rev-vdW-DF2 run on bare AlN(10-10), ordered monolayer of the sulfonic acid C10H5F17O3S (R-SO3H → RSO3* + H*, R = 1H,1H,2H,2H-perfluorodecyl, H* on a surface anion), 3.24 molecules per nm², 1 per cell (remark: this kind of calculation missed its lab check; such changes were mostly too negative) finished: WF shift vs. uncoated substrate (flat-band vacuum-level step) = 0.05 eV
DFT (r2SCAN) run on α-Al2O3 (R-3c), Mg on Al's site next to Y on Al's site, in its lowest form at each charge (remark: the supercell may bias an open shell's anisotropy; not checked against measurements) finished: minimum principal component of the elastic dipole tensor for q = 0 (positive = expansive) = 20.1 eV, P_2 (q = 0), elastic dipole tensor eigenvalue with P_1 ≤ P_2 ≤ P_3 (positive for expansion) = 28.3 eV, highest principal component of the elastic dipole tensor, P_max (charge state 0, positive for expansion of the host) = 33.2 eV
DFT (r2SCAN) run on CdSe (F-43m), in tension along [111], other stresses relaxed finished: bond distance r_Cd–Se (bond with the largest elongation, ε_tensile = 12.5%) = 2.829 Å, bond distance r_Cd–Se (bond with the largest elongation, ε_tensile = 15%) = 2.914 Å, bond distance r_Cd–Se (bond with the largest elongation, ε_tensile = 16.4%) = 2.978 Å, bond distance r_Cd–Se (bond with the largest elongation, ε_tensile = 17.5%) = 3.026 Å, bond distance r_Cd–Se (bond with the largest elongation, ε_tensile = 18.1%) = 3.072 Å, bond distance r_Cd–Se (bond with the largest elongation, ε_tensile = 18.8%) = 3.116 Å
hybrid DFT (HSE06) run on H-decorated V_N near the interface between SiO2 and the polar GaN surfaces, N-face GaN(000-1)/SiO2, interface no. 2, 5.9 Å on the GaN side (remark: one site in one model; not checked against measurements) finished: binding energy E_b referenced to an isolated H atom, positive for a bound state, with the defect charge unchanged at +1 = 1.20 eV, binding energy E_b referenced to an isolated H atom, positive for a bound state, with the defect charge unchanged at 0 = 2.25 eV, energy cost of removing the bound H as a free atom with E_F at the conduction band edge of GaN = 2.15 eV
LAK on r²SCAN geometries run on amorphous Ga-Zn oxide (Ga:Zn = 5:1), O atom (neighbours Ga at 1.81 Å (which has 4 O), Ga at 1.85 Å (5 O), Zn at 1.95 Å (4 O); 3.09 Å from the defect) at an O vacancy holding one H (charge 0; as H on metal; the missing O was bonded to 2 Ga and 2 Zn; nearest metals Zn at 1.8 Å, Ga at 1.9 Å, Ga at 2.0 Å, Zn at 2.2 Å and Ga at 3.3 Å) (remark: a learned potential made the glass; it may ionize in a larger cell; this form is never the stable one in HSE06) finished: l = 0 component of the spin population in the atom's PAW augmentation sphere = 0.007 electrons, p contribution to the atom's net spin in its projector augmented-wave (PAW) sphere = 0.054 electrons
r²SCAN+rVV10 run on Mo(110)/wz-Al0.67Sc0.33N(0001)/Mo(110) heterostructure under short-circuit conditions, 8 cation planes thick, ordered alloy with zigzag chains of the rarer cation, bcc Mo strained to fit the film, abrupt single-domain model, with Al in place of all the outermost cations at its top interface, polarized away from the top interface, planes counted from the interface that the polarization points away from (remark: not checked against measurements) finished: out-of-plane polar off-centering of cations relative to anions in cation plane 1 = 0.48 Å, out-of-plane polar off-centering of cations relative to anions in cation plane 2 = 0.51 Å, out-of-plane polar off-centering of cations relative to anions in cation plane 3 = 0.53 Å, out-of-plane polar off-centering of cations relative to anions in cation plane 4 = 0.52 Å, out-of-plane polar off-centering of cations relative to anions in cation plane 5 = 0.52 Å, out-of-plane polar off-centering of cations relative to anions in cation plane 6 = 0.52 Å
DD-r²SCAN + one-dimensional multiphonon theory with HSE06 coupling run on wurtzite ZnO (P63mc), Au on Zn's site, net spin 0 μB at charge +1 and 1 μB at charge 0 (remark: a lower electronic state was found; one vibration describes it poorly; near or past the s-wave limit, so it only shows fast capture; such values missed their lab check badly, and real capture can be far faster) finished: direct nonradiative multiphonon hole capture cross section at room temperature, initial charge state 0 = 2.2e-14 cm²
ωB97M-V/SMD//B3LYP-D4 with no outer waters run on complexation reaction [Ge(OH)4] + C4H6O5 ⇌ [Ge(C4H5O5)(OH)3] + H2O in aqueous medium, ligand, in any protonation state: L-malate (remark: not checked against measurements, and ωB97M-V/SMD's mean absolute error on binding constants is 9.3 log units) finished: log10 equilibrium constant (25 °C) = -2.7, standard-state reaction Gibbs free energy (25 °C) = 15.5 kJ mol⁻¹
PBEsol ΔSCF on r²SCAN+rVV10 geometries run on (101) surface of α-cristobalite SiO2 with a single-silanol density of 4.9 nm⁻², O atom (in C12H21O5Ti; bonded to O and C; one of 2 alike) of the adsorbed product of the step O-Ti(C5Me5)(OMe)2* + O3 → O-Ti(OMe)2(C5Me5O3)* (earlier: Ti(C5Me5)(OMe)3 binds at O-H and loses OMe as MeOH), θ = 0.61 nm⁻² (remark: not checked against measurements; the product may have lower forms; less sure, as electrons probably drifted into a level that the hole pulls down) finished: O 1s binding energy shift relative to O bonded to O in gas-phase O3 = -2.94 eV
r²SCAN with semicore states run on non-crystalline In–Ga–Zn oxide with [In]:[Ga]:[Zn] = 2:3:1, In atom (bonded to 5 O at 2.06 to 2.19 Å), pristine structure from quench run 3 (remark: such values missed their lab check, which had only other elements; a learned potential made the glass) finished: ¹¹⁵In quadrupole coupling C_Q (eQV_zz/h) = -209 MHz
PBEsol on HSE06 geometries run on wurtzite GaN (P63mc, No. 186), W replacing Ga (WGa), charge +2, spin 1/2, about Cs symmetry, nucleus: Ga with 4 N at 1.93 to 2.03 Å, 3.28 Å from the atom with the most spin finished: C_Q(⁶⁹Ga) = 23.2 MHz, Voronoi atomic spin population ρ = 0.019 electrons
rev-vdW-DF2 run on reaction Co(EtCp)2(g) + AlH(CH3)2(g) → CoAl(s) + 2 cyclo[C(CHCH3)CHCHCHCH](g) + 1/2 H2(g) + 2 CH4(g) (remark: this method missed its lab check, putting depositions too far uphill) finished: ΔE_elec of reaction = -0.98 eV, Gibbs free energy of reaction at 200 °C and 1 bar partial pressure of each gas = -2.50 eV, Gibbs free energy of reaction at 300 °C and 1 bar partial pressure of each gas = -2.80 eV, Gibbs free energy of reaction at 400 °C and 1 bar partial pressure of each gas = -3.09 eV
r²SCAN molecular dynamics run on H/Si(111) (initially one H atop each surface Si) with 5.2 × 10¹⁴ cm⁻² of added HF, recoil ejection of F from the surface, individual trajectory of fluorine recoiling perpendicularly outward from the very top of the slab, initial kinetic energy 8.741 eV, 1 F–Si bond to the surface, 0 K, 1.15 nm² cell finished: peak restoring force on F = 4.24 eV/Å, height gained by the fluorine atom at the force maximum = 0.62 Å, outgoing angle θ_out measured from the normal as the F gets clear of the surface = 34 °, lateral translational energy of F upon detachment from the surface = 0.32 eV, kinetic energy of the substrate when F clears the surface = 1.29 eV, displacement of the most displaced slab atom as the fluorine atom clears the surface = 1.32 Å
r²SCAN ΔSCF on HSE06 geometries run on Al2O3/GaN(0001), O atom (bonded to 3 Al at 1.81 to 1.97 Å; 1.6 Å from the defect's centre; 3.4 Å into the amorphous Al2O3 from the interface at the N face (000-1) of GaN) at interstitial H (charge +1; 2.1 Å into the amorphous Al2O3 from the interface at the N face (000-1) of GaN) in a stack (remark: atoms' shifts narrowly missed their lab check; one small model of the interface; the glass has partly ordered; includes a wider rearrangement of the stack) finished: core-level shift (CLS) of O 1s from its mean binding energy inside the pristine (defect-free) amorphous Al2O3 = 0.74 eV
RPBE on rescaled r²SCAN geometries run on trigonal Nb2N (P-31m, No. 162), one O atom captured by the Nb monovacancy, O coordinated by 5 Nb and 2 N (remark: not checked against measurements) finished: interstitial O–vacancy binding energy without zero-point correction (positive = attractive) = 1.23 eV, vacancy trap binding energy for the oxygen interstitial (attraction positive, r2SCAN ZPVE included) = 1.22 eV
PBE0-D3(BJ) on r²SCAN+rVV10 geometries run on amorphous Zr2Al2O7, reaction Zr-O + H2 → Zr-H + H-O of one molecule with one Zr-O bond, at one 2.16 Å bond picked as typical, with the attacked Zr bonded to 6 O, and the leaving O to 1 Al and 2 Zr at angles of 117° and 125° to the bond (remark: not checked against measurements; a learned potential made the glass; the search is unsure in glasses with a metal) finished: energy of the pre-reaction complex relative to the gas-phase molecule and the bare glass = 0.71 eV